Calculations on the CoFe (010) surface (P2_1/m, #11) (9.9 Å film) with AM05 yield a work function of 4.68 eV. Calculations on the (010) surface of orthorhombic TiNiSi (Pnma) (5.5 Å film) with PBE yield a work function of 4.44 eV. Calculations on the PbPdRuZn (110) surface (P4mm, #99) (6.8 Å film) with rev-vdW-DF2 yield a work function of 4.57 eV. Calculations on the Co6Fe (11-20) surface (R-3m, #166) (3.7 Å film) with PBEsol yield a work function of 4.40 eV. Calculations on a cadmium atom occupying a bismuth lattice site (site 2 of 2) in a sheet of Bi2SbScTe6 (1 in 4) with r2SCAN+rVV10 (remark: doubtful) yield a work function of 5.42 eV. With PBEsol, we obtain for the CNNb2 (100) surface (Imm2, #44) (7.6 Å film) a work function of 4.11 eV. Calculations on As substituting for C in a sheet of C (1 in 32) with PBEsol (remark: doubtful) yield a work function of 4.32 eV. Calculations on the (010) surface of monoclinic NbTe2 (C2/m) (7.2 Å film) with PBEsol yield a work function of 4.92 eV. Calculations on the HfPtSi2 (010) surface (Pmc2_1, #26) (13.6 Å film) with PBEsol yield a work function of 3.45 eV. With PBEsol, we obtain for the Al2CuNi (100) surface (Imm2, #44) (5.5 Å film) a work function of 4.05 eV. Calculations on a nanosheet of S2Se2SnTi (C2/m, #12) (1 layer) with PBE+D3(BJ) yield a work function of 5.84 eV. Calculations on the (110) surface of HfTiN2 (P4/mmm) (6.6 Å film) with PBE yield a work function of 2.39 eV. Calculations on a neutral Bi vacancy in a sheet of BiSbSe3 (35-atom cell) with revTPSS (remark: doubtful) yield a work function of 5.65 eV. With optB88-vdW, we obtain for the MoNb (010) surface (Cmmm, #65) (13.8 Å film) a work function of 4.74 eV. With PBE, we obtain for the C3Nb2Ta (001) surface (I4/mmm, #139) (6.7 Å film) a work function of 3.42 eV. Calculations on the B2Fe3Ni (110) surface (Fmm2, #42) (5.4 Å film) with LDA yield a work function of 4.56 eV. With PBE, we obtain for a (001)-oriented slab of tantalum metal (Ta) (about 10 Å thick, with Ti for the outermost Ta) a work function of 3.27 eV. Calculations on the (001) face of cadmium(II) oxide (CdO) (Fm-3m, #225) (16.3 Å film) with revPBE+D3(BJ) (remark: doubtful) yield a work function of 4.56 eV. Calculations on the (110) surface of Ag (Fm-3m) (4.2 Å film) with revPBE+D3(BJ) yield a work function of 4.15 eV. When it is measured, the work function is 4.5 eV (single crystal, (110) face). Calculations on the CoFe2Pd (110) surface (P4/mmm, #123) (5.7 Å film) with revPBE yield a work function of 4.40 eV. With PBEsol, we obtain for the O4TaV (010) surface (Cmmm, #65) (13.3 Å film) a work function of 4.71 eV. With PBE, we obtain for the (100) surface of Co2NiCu (I4/mmm) (6.9 Å film) a work function of 4.65 eV. With r2SCAN, we obtain for the (10-10) surface of alpha-Ta2C (P-3m1) (13.4 Å film) a work function of 3.69 eV. Calculations on a (0001)-oriented slab of aluminium (Al) (about 12 Å thick, with Fe for the outermost Al) with PBE yield a work function of 4.78 eV. With r2SCAN, we obtain for the (11-20) face of carborundum (SiC) (R-3m, #166) (13.9 Å film) a work function of 4.89 eV. Experiment gives SiC (4H, P63mc) a work function of 4.5 eV. Calculations on the (100) surface of LaCuSb2 (P4/nmm) (6.5 Å film) with PBE+D3 yield a work function of 3.99 eV. Calculations on a nanosheet of Ga2Se2Te (R-3m, #166) (1 layer) with rev-vdW-DF2 yield a work function of 5.43 eV. With optB86b-vdW, we obtain for a nanosheet of As2Br2TiZr (P2/m, #10) (1 layer) a work function of 5.04 eV. Calculations on the (110) surface of L10 NiCu (P4/mmm) (3.5 Å film) with r2SCAN yield a work function of 4.93 eV. Calculations on the Al4CuPt (100) surface (I422, #97) (6.1 Å film) with PBE yield a work function of 4.35 eV. With PBEsol, we obtain for a (001)-oriented slab of Au2Nb3 (about 8 Å thick) a work function of 4.85 eV. Calculations on a nanosheet of Bi3Se4 (R-3m, #166) (1 layer) with PBE+D3 yield a work function of 4.79 eV.